formula & symmetry & case & functional & remark & Bader effective charge Q [e] & closest Si-O contact [Å] \\
\hline
SiO$_2$ (silica) & P3$_1$21 & (10-10) surface, α-quartz structure, 17.0 Å slab, a corrugated cut whose sides interlock by 1.15 Å, with O outermost on both sides, reconstructed in a cell of 7.31 × 7.31 Å at 96°, on one of the slab's two faces, for the Si atom 1.19 Å below the outermost atom & DFT-r2SCAN & the slab may have begun to change phase, so it may depend on the thickness; may depend on the slab's thickness & 3.23 & 1.629 \\